GAM predicts that ScSrTe4Y (space group P2/m) has a bulk modulus of 28 GPa. MACE-MPA-0+D3(BJ) (machine-learned potential) predicts that H2SSeY2 (space group P-3m1) has a bulk modulus of 99 GPa. DFT-PBEsol gives Au6Hf3Pd2Sc (space group I4mm) a bulk modulus of 171 GPa. DFT-PBEsol gives WNi2Pt2 (space group C2/m) a bulk modulus of 286 GPa. MACE-MPA-0 (machine-learned potential) gives CaH4Mg3P4 (space group P2) (remark: doubtful: it relaxed to a cell whose proportions differ from the given one's by over 8%) a bulk modulus of 22 GPa. PET-OMat-S (machine-learned potential) predicts that CuLuNO (space group P4/mmm) has a bulk modulus of 164 GPa. SevenNet-0 (machine-learned potential) predicts that B4YZr (space group Immm) has a bulk modulus of 194 GPa. DFT-PBEsol predicts that AsCdCs (space group P4/nmm) has a bulk modulus of 21 GPa.